Calculations on Ba2ZnTe2F2 (P-4m2) (shear strain of +1.12% between the [001] and [100] directions) with AK13 yield a theoretical smallest direct gap of 2.574 eV.
Calculations on AlVO4 (aluminium orthovanadate) (F-43m) with LDA+U yield a theoretical smallest direct gap of 3.704 eV.
With HISS, we obtain for ordered Ge0.25Si0.75 (Cm) a theoretical smallest direct gap of 1.684 eV.
Calculations on MgCd2S2Se (P1) with HLE16 yield a theoretical smallest direct gap of 1.308 eV.
With PBEsol, we obtain for Li2WO4 (dilithium tungstate) (Fd-3m) a theoretical smallest direct gap of 4.670 eV.
With HSE06, we obtain for ordered KNa0.5Li0.5Te (P-4m2) a theoretical smallest direct gap of 3.116 eV.
Calculations on ordered Cd0.8Hg0.2S0.2Te0.8 (R3m) with r²SCAN yield a theoretical smallest direct gap of 0.343 eV.
With HSE06, we obtain for InGa3As2Sb2 (Amm2) (at 6 GPa) a theoretical smallest direct gap of 0.489 eV.
With r²SCAN, we obtain for Na2Pd3O4 (Immm) (+1% uniaxial strain along [001]) a theoretical smallest direct gap of 0.574 eV.
With r2SCANh, we obtain for PbSn4SeTe4 (I4mm) (under biaxial strain of +3% in the (100) plane) a theoretical smallest direct gap of 0.675 eV.
With GW (G₀W₀@r2SCAN), we obtain for K2NiF4-type Ba2ZrO4 (under biaxial strain of -4.5% in the (001) plane) a theoretical smallest direct gap of 4.806 eV.
With HSE06, we obtain for AuPN2 (I-42d) a theoretical smallest direct gap of 2.409 eV.
With HSE06, we obtain for Li6AsBi (P-6m2) a theoretical smallest direct gap of 1.638 eV.
Calculations on stannite Cu2CdGeSe4 (I-42m) (-3.6% biaxial strain in the (001) plane, other dimensions held) with PBE0+SOC yield a theoretical smallest direct gap of 1.721 eV, an energy relative to the unstrained cell of 28.42 meV/atom and a mean in-plane stress, positive in tension of -5.890 GPa. In the lab, unstrained Cu2CdGeSe4 (α, stannite type, I-42m) shows a band gap of 1.29 eV.
With rev-vdW-DF2, we obtain for cubic diamond (carbon) a theoretical smallest direct gap of 5.619 eV. Measurements on it find a smallest direct gap of 7.3 eV (diamond).
With DSH, we obtain for Li2SnO3 (lithium metastannate) (Cmc21) a theoretical smallest direct gap of 5.355 eV.